r²SCAN+rVV10 predicts that I-42d zinc tin phosphide (110) on a F-43m gallium phosphide (110) substrate has a work of separation W_sep of 2.00 J/m2, a minimum distance across the interface of 2.33 Å and an interfacial dipole of -0.05 eV.
r²SCAN+rVV10 gives P2_13 cobalt monosilicide (100) on a Pnma titanium monoboride (001) substrate an ideal work of separation of 4.03 J/m2, a minimum interfacial distance of 2.02 Å and a contact potential difference V_CPD of 0.80 eV.
r²SCAN+rVV10 predicts that Pna2_1 zinc germanium nitride (010) on a Pcca BiGaO3 (001) substrate has an ideal work of separation of 1.98 J/m2, a minimum interfacial distance of 1.80 Å and an interfacial dipole of -0.51 eV.
r²SCAN+rVV10 gives Pbam Ti9Se2 (010) on a Fm-3m magnesium oxide (100) substrate (remark: this method failed a lab check: work of separation) an ideal work of separation of 0.96 J/m2.
r²SCAN+rVV10 predicts that I-42d AgInSe2(110) on I-42d CdSnAs2(110) has a work of separation W_sep of 1.13 J/m2, a minimum distance across the interface of 2.54 Å and an interfacial dipole of 0.29 eV.
r²SCAN+rVV10 predicts that Rh(111) on Ga2O3(010) (β-gallia structure) (remark: this method failed a lab check: a work of adhesion's change between two substrates) has an ideal work of separation of 2.08 J/m2, an adhesion energy Wad (capped at twice the metal's surface energy) of 2.08 J/m2 and a wetting angle of 103 degrees.
r²SCAN+rVV10 predicts that Pm-3m LaPd3 (111) on a P4bm Ba2TiSi2O8 (100) substrate (remark: this method failed a lab check: work of separation) has an ideal work of separation of 0.85 J/m2.
r²SCAN+rVV10 predicts that P4_2/mnm tin dioxide (100) on a F-43m cadmium telluride (110) substrate has an ideal work of separation of 0.73 J/m2, a minimum interfacial distance of 2.23 Å and an interfacial dipole of 1.16 eV.
r²SCAN+rVV10 predicts that nickel monoaluminide (110) on tantalum pentoxide (100) (B-type pentoxide structure) (remark: this method failed its lab check) has an ideal work of separation of 0.84 J/m2, an adhesion energy Wad (capped at twice the metal's surface energy) of 0.84 J/m2 and a wetting angle of 125 degrees.
r²SCAN+rVV10 predicts that scandium trialuminide (111) on B-ended titanium diboride (0001) (aluminium diboride structure) has an ideal work of separation of 3.70 J/m2, an adhesion energy Wad (capped at twice the metal's surface energy) of 3.00 J/m2, a wetting angle of 0 degrees and a film–substrate separation of 1.94 Å.
r²SCAN+rVV10 predicts that Pm-3m rubidium manganese fluoride (110) on a Pnma calcium zirconate (001) substrate has an ideal work of separation of 1.92 J/m2, a minimum interfacial distance of 2.04 Å and an interfacial dipole of 0.53 eV.
r²SCAN+rVV10 predicts that Fm-3m nickel disilicide (111) on a P2_1/c lanthanum vanadate (001) substrate (remark: this method failed a lab check: work of separation) has an ideal work of separation of 1.09 J/m2.
r²SCAN+rVV10 gives Cmcm zirconium disilicide (001) on a R3m zirconium dichloride (0001) substrate (remark: this method failed a lab check: work of separation) an ideal work of separation of 0.30 J/m2.
r²SCAN+rVV10 gives P4_12_12 tellurium dioxide (101) on a P-31m calcium metaantimonate (11-20) substrate an ideal work of separation of 1.29 J/m2, a minimum interfacial distance of 1.98 Å and an interfacial dipole of -0.59 eV.
r²SCAN+rVV10 predicts that P2_1/m Bi2In4S9 (001) on a P-4m2 HgCdTe2 (100) [zincblende (110)] substrate has an ideal work of separation of 0.34 J/m2, a minimum interfacial distance of 2.64 Å and an interfacial dipole of 0.00 eV.
r²SCAN+rVV10 predicts that R-3m sodium bifluoride (11-20) on a Fm-3m barium oxide (100) substrate has an ideal work of separation of 0.40 J/m2, a minimum interfacial distance of 2.33 Å and an interfacial dipole of 0.05 eV.
r²SCAN+rVV10 gives F-43m titanium cobalt antimonide (110) on an I-42m Cu2CdSiTe4 (001) substrate an ideal work of separation of 1.41 J/m2, a minimum interfacial distance of 2.44 Å and an interfacial dipole of -0.22 eV.
r²SCAN+rVV10 predicts that F-43m VFeSb (110) on a P-4m2 AlInAs2 (100) [zincblende (110)] substrate has an ideal work of separation of 2.37 J/m2, a minimum interfacial distance of 2.35 Å and an interfacial dipole of -0.15 eV.
r²SCAN+rVV10 predicts that Pmc2_1 AlGaN2 (010) [wurtzite (10-10)] on a C2/c lanthanum niobate (110) substrate has an ideal work of separation of 1.24 J/m2, a minimum interfacial distance of 1.91 Å and an interfacial dipole of 1.92 eV.
r²SCAN+rVV10 predicts that Pnma TiSi(110) on P3121 GeO2(10-11) (remark: this method failed a lab check: work of separation) has an ideal work of separation of 1.72 J/m2.
r²SCAN+rVV10 gives I-42d ZnGeP2(100) on Pnma MoO3(100) an ideal work of separation of 0.66 J/m2, a minimum interfacial distance of 1.86 Å and an interfacial dipole of -2.03 eV.
r²SCAN+rVV10 gives Sr(111) on Ta2Si(101) (CuAl2 structure) an ideal work of separation of 1.91 J/m2, an adhesion energy Wad (capped at twice the metal's surface energy) of 0.86 J/m2, a wetting angle of 0 degrees and a film–substrate separation of 2.53 Å.
r²SCAN+rVV10 predicts that P4/mmm TiAl(101) on Pnma SnSe(100) (remark: this method failed a lab check: work of separation) has an ideal work of separation of 1.77 J/m2.
r²SCAN+rVV10 predicts that Fm-3m zirconium dodecaboride (100) on a C2/c bismuth vanadate (010) substrate (remark: this method failed a lab check: work of separation) has an ideal work of separation of 1.82 J/m2.